{"formula": "NbP", "sg": "I41md", "case": "(110) surface, 7.0 Å film", "xc": "GGA-PBEsol", "surface energy per unit area [J m-2]": 2.51}
{"formula": "Li2AuP(0001) slab", "sg": "P6_3/mmc, #194", "case": "11.7 Å thick film", "xc": "LDA", "remark": "doubtful: it includes the strain energy of another functional's geometry", "surface energy per unit area [J m-2]": 0.51}
{"formula": "BaLaBi(010) slab", "sg": "Imm2, #44", "case": "7.8 Å thick film", "xc": "PET-OMAD-S (machine-learned potential)", "surface energy per unit area [J m-2]": 0.40}
{"formula": "In3P2Sb(100) slab", "sg": "Imm2, #44", "case": "8.7 Å thick film", "xc": "GGA-PBEsol", "remark": "doubtful: it includes the strain energy of another functional's geometry", "surface energy per unit area [J m-2]": 0.54}
{"formula": "In2GaAs2Sb(010) slab", "sg": "Imm2, #44", "case": "19.6 Å thick film", "xc": "GGA-PBE", "surface energy per unit area [J m-2]": 0.47}
{"formula": "magnesium sulphide(10-10) slab", "sg": "P6_3mc, #186", "case": "10.5 Å thick film", "xc": "MACE-MPA-0+D3(BJ) (machine-learned potential)", "surface energy per unit area [J m-2]": 1.08}
{"formula": "YNi2B2C", "sg": "I4/mmm", "case": "(100) surface, 5.3 Å film", "xc": "GGA-PBEsol", "surface energy per unit area [J m-2]": 2.46}
{"formula": "antifluorite sodium selenide(110) slab", "sg": "Fm-3m, #225", "case": "19.3 Å thick film", "xc": "LDA", "remark": "doubtful: the cell isn't fully relaxed", "surface energy per unit area [J m-2]": 0.46}
{"formula": "ordered Sb2Se1.5Te1.5(010) slab", "sg": "C2/m, #12", "case": "8.3 Å thick film", "xc": "GGA-PBEsol", "surface energy per unit area [J m-2]": 0.35}
{"formula": "AuAg3(11-20) slab", "sg": "R-3m, #166", "case": "5.7 Å thick film", "xc": "GGA-PBEsol", "surface energy per unit area [J m-2]": 1.19}
{"formula": "TaNb2C3", "sg": "Immm", "case": "(001) surface, 4.8 Å film", "xc": "GGA-PBEsol", "remark": "doubtful: it includes the strain energy of another functional's geometry", "surface energy per unit area [J m-2]": 3.53}
{"formula": "VFeSb(110) slab", "sg": "F-43m, #216", "case": "10.1 Å thick film", "xc": "GGA-PBE", "remark": "doubtful: it includes the strain energy of another functional's geometry", "surface energy per unit area [J m-2]": 1.81}
{"formula": "ordered AlP0.5As0.5(11-20) slab", "sg": "R3m, #160", "case": "11.9 Å thick film", "xc": "GGA-PBE", "surface energy per unit area [J m-2]": 0.78}
{"formula": "ordered Hg0.5Mg0.5Te(11-20) slab", "sg": "R3m, #160", "case": "6.9 Å thick film", "xc": "LDA", "remark": "doubtful: it includes the strain energy of another functional's geometry", "surface energy per unit area [J m-2]": 0.36}
{"formula": "L11 PtCu(11-20) slab", "sg": "R-3m, #166", "case": "9.5 Å thick film", "xc": "GGA-PBEsol", "surface energy per unit area [J m-2]": 2.21}
{"formula": "Hf2Ta3C5(010) slab", "sg": "Immm, #71", "case": "4.5 Å thick film", "xc": "GGA-PBEsol", "surface energy per unit area [J m-2]": 2.07}
{"formula": "iron monoboride(001) slab", "sg": "Cmcm, #63", "case": "7.4 Å thick film", "xc": "GGA-PBEsol", "surface energy per unit area [J m-2]": 3.45}
{"formula": "TaW6(010) slab", "sg": "Fmmm, #69", "case": "4.5 Å thick film", "xc": "r²SCAN", "surface energy per unit area [J m-2]": 3.29}
{"formula": "ordered RuGe0.5Si0.5(100) slab", "sg": "P2_1, #4", "case": "4.8 Å thick film", "xc": "GGA-PBE", "surface energy per unit area [J m-2]": 1.66}
{"formula": "hexagonal sodium bismuthide(10-10) slab", "sg": "P6_3/mmc, #194", "case": "14.0 Å thick film", "xc": "PET-OMAD-S (machine-learned potential)", "surface energy per unit area [J m-2]": 0.60}
{"formula": "zincblende boron phosphide(110) slab", "case": "20.9 Å thick film", "xc": "vdW-DF-C09", "remark": "doubtful: it includes the strain energy of another functional's geometry", "surface energy per unit area [J m-2]": 2.41}
{"formula": "Ir2GaPb(11-20) slab", "sg": "P-6m2, #187", "case": "5.9 Å thick film", "xc": "optB88-vdW", "remark": "doubtful: it includes the strain energy of another functional's geometry", "surface energy per unit area [J m-2]": 1.50}
{"formula": "AlTaCSi(11-20) slab", "sg": "R3m, #160", "case": "4.6 Å thick film", "xc": "r²SCAN", "remark": "doubtful: it includes the strain energy of another functional's geometry", "surface energy per unit area [J m-2]": 2.02}
{"formula": "C38-type manganese aluminum germanide(001) slab", "case": "11.7 Å thick film", "xc": "r²SCAN", "remark": "doubtful: it includes the strain energy of another functional's geometry", "surface energy per unit area [J m-2]": 1.29}
{"formula": "Ag2Cd", "sg": "Immm", "case": "(110) surface, 9.8 Å film", "xc": "optB88-vdW", "surface energy per unit area [J m-2]": 0.92}
{"formula": "dizirconium silicide(101) slab", "sg": "I4/mcm, #140", "case": "4.1 Å thick film", "xc": "MACE-MPA-0 (machine-learned potential)", "surface energy per unit area [J m-2]": 1.89}
{"formula": "lithium borocarbide(11-20) slab", "sg": "P6_3/mmc, #194", "case": "6.9 Å thick film", "xc": "GGA-PBEsol", "remark": "doubtful: it includes the strain energy of another functional's geometry", "surface energy per unit area [J m-2]": 3.22}
{"formula": "CoNi4", "sg": "C2/m", "case": "(001) surface, 15.7 Å film", "xc": "EAM (force field)", "surface energy per unit area [J m-2]": 2.07}
{"formula": "potassium metal(001) slab", "sg": "Im-3m, #229", "case": "5.2 Å thick film", "xc": "LDA", "surface energy per unit area [J m-2]": 0.28, "lab value": "K (bcc, Im-3m): mean surface energy 0.149 J/m²"}
{"formula": "chalcopyrite cadmium germanium arsenide(110) slab", "case": "12.6 Å thick film", "xc": "PET-OMat-S (machine-learned potential)", "surface energy per unit area [J m-2]": 0.44}
{"formula": "ordered Ga0.75Al0.25N(010) slab", "sg": "Cm, #8", "case": "6.3 Å thick film", "xc": "MACE-MPA-0 (machine-learned potential)", "surface energy per unit area [J m-2]": 1.67}
{"formula": "B1 sodium bromide(110) slab", "case": "6.4 Å thick film", "xc": "GGA-PBE", "surface energy per unit area [J m-2]": 0.27, "lab value": "NaBr (Fm-3m): surface energy 0.178 J/m² ((001) face, extrapolated to 0 K, cleavage or contact angle)"}